First-principles data

gas-phase dissociation SiEt2Cl⁺ → SiEtCl⁺ + C2H5
functional: ωB97M-V//ωB97X-D3(BJ)
remark: not checked against measurements
dissociation energy at 0 K: 4.09 eV

CHClI + F channel of gas-phase CHFClI dissociation
functional: B2GP-PLYP-D3(BJ)//ωB97X-D3(BJ)
remark: not checked against measurements
bond dissociation energy at 0 K: 4.44 eV

bcc Mo asymmetric Σ75 (3 -4 0)/(2 -11 10) GB, 52.2° misorientation, with interstitial S, MLIP stability rank 13/93 (rank 1 most stable), solute coverage 0.67 atoms/nm²
functional: DFT (r2SCAN)
nearest-neighbor S-Mo distance (shortest): 2.29 angstrom
Bader charge of the S solute: -1.23 e
Voronoi atomic volume at the sulfur solute: 13.2 Å3

β-Si3N4 (space group P6_3/m), nitrogen vacancy neighboring carbon on the nitrogen site, charge +2, on the N site with 3 Si at 1.73 Å and the N site with 3 Si at 1.73 to 1.74 Å, atom: C with 3 Si at 1.68 to 1.78 Å, part of the defect
functional: PBEsol ΔSCF on r2SCAN geometries
remark: such values missed their lab check
C 1s binding energy minus that of carbon substituting for silicon in charge state 0: -6.20 eV

HfO2 in the polar orthorhombic Pca2_1 phase, (101)-oriented film at -1% biaxial strain, lowest unconstrained polarization-switching path found for 32 formula units
functional: HSE06 on r2SCAN+rVV10 geometries
calculated VBM–CBM gap (at the transition state): 6.2 eV

polar dissociation of an isolated AlBr2I molecule to AlBr2⁺ and I⁻ by electron impact
functional: CCSD(T)//ωB97X-D3(BJ)
remark: not checked against measurements
0 K thermochemical limit for the reaction: 7.98 eV

clean Si0.5Ge0.5(001)-2×1, band of the Si-H stretch of SiH bonded to two Ge and Si (one mode per cell) at the reacting site after the step GeH4(g) → GeH3* + H* (at the two atoms of one dimer (bare Si and bare Si)), 2.5 nm² cell
functional: rev-vdW-DF2
remark: the product may have lower forms
bond length averaged over the stretching bonds: 1.507 angstrom

amorphous oxide with a metal composition of In:Ga:Zn = 2:1:1, Zn atom (bonded to 4 O; 3.05 Å from the defect) at an O vacancy holding one H (charge -1; as H on metal; the missing O was bonded to 3 In and 1 Zn; nearest metals In at 2.0 Å, In at 2.1 Å, Zn at 2.3 Å, In at 2.5 Å and Zn at 3.3 Å)
functional: HSE06 on r2SCAN geometries
remark: such values missed their lab check; a learned potential made the glass; it may ionize in a larger cell; metals trap two of the electrons, and in HSE06 such forms are almost never as stable as charge +1; includes a lasting rearrangement of the glass
C_Q(⁶⁷Zn): 24.2 MHz

dissociation of adsorbed MoO(OH) into adsorbed MoO2 and H on Mo/N-terminated β-Mo2N(001)
functional: RPBE//rev-vdW-DF2
activation barrier relative to the adsorbed reactant: 0.97 eV

cleavage of hydrogen from surface-bound CH2CHCHC, with CHCHCHC and H both staying adsorbed, on C54-TiSi2(111) terminated by silicon
functional: RPBE//rev-vdW-DF2
remark: not checked against measurements; the surface itself rearranges
energy of reaction with all species adsorbed separately: 0.27 eV

silicon (100) surface, 2×1 dimer reconstruction, with one hydrogen atom on each dimer atom, inhibitor layer of 3-hexyne (bound by hexyne + H* → C6H11*), surface cell area 1.18 nm², 0.8 molecules nm⁻²
functional: r2SCAN+rVV10
remark: this layer may not form
E_HOMO − E_vac of the slab: -4.87 eV
lowest unoccupied level of the slab relative to vacuum: -3.19 eV

Ru at the Cu(111)/α-Al2O3(0001) coincidence interface with Al-terminated α-Al2O3, most favorable segregation site, 1 solute per 0.72 nm², supercell with 13:4 surface cells, rotation angle 13.9°, in-plane strains in Al2O3 of -4.2% and -4.2%
functional: DFT (r2SCAN)
remark: an idealized interface, with no sites tried inside the Al2O3
minimum Ru-Cu distance from the solute: 2.51 angstrom
minimum Ru-Al distance from the solute: 2.63 angstrom
Bader charge of the Ru solute: -0.65 e
Hirshfeld magnetic moment of the Ru solute: 0.00 μB
Voronoi atomic volume of segregated Ru: 12.9 Å3

(0001) surface of wurtzite CoO bearing 5.7 bridging OH groups per square nanometre, representing cobalt native oxide, 3-hexyne adsorbed, 1.40 nm² supercell
functional: optB88-vdW//r2SCAN+rVV10
remark: not checked against measurements; this method nearly closes the oxide's gap
adsorption energy for molecular (undissociated) adsorption, negative if favorable: -0.74 eV

Pca2₁ ZrO2 with 6.25% Lu on cation sites, compensated by vacancies on 1.56% of O sites, (001) layer biaxially strained by 0%, one Zr30Lu2O63 quasirandom cell, no configurational averaging
functional: r2SCAN+rVV10
⟨Z*⟩ of Lu: 3.87 e
⟨Z*⟩ of Zr: 5.34 e
⟨Z*⟩ of O: -2.67 e

ScRh3C (space group Pm-3m), r2SCAN lattice parameters and atomic positions
functional: r2SCAN + Boltzmann transport with a constant mean free path
remark: this method missed its lab check; its Fermi surface is small, so slight doping could change this greatly; the bands' parts of the mean Hall coefficient nearly cancel, so unequal scattering could change even its sign
single-band carrier concentration at 295 K from the absolute value of the mean RH: 0.927 ×10²² cm⁻³
carrier Hall mobility normalised to a mean free path of 1 nm at 295 K: 0.387 cm2/V·s

ordered InAs0.25P0.75 (space group P-43m), tin on the phosphorus site, ordered alloy
functional: hybrid DFT (HSE06)
remark: not checked against measurements
ZPL energy for electron capture by the 0 charge state: 0.67 eV